DFT results

| Formula | Space group | System | Functional | a-axis lattice constant [angstrom] | Lattice constant c [angstrom] | Theoretical density [g/cm3] | Average nearest-neighbor distance ⟨dNN⟩ [angstrom] | Shortest Pb–neighbor distance in the first coordination shell [angstrom] | Longest center-to-vertex distance in the Pb coordination polyhedron [angstrom] |
|---|---|---|---|---|---|---|---|---|---|
| PbSnO₂ | P4/nmm | (001) plane strained biaxially by -1.6% | PBE+D3(BJ) | 3.869 | 10.01 | 7.937 | 2.278 | 2.303 | 2.303 |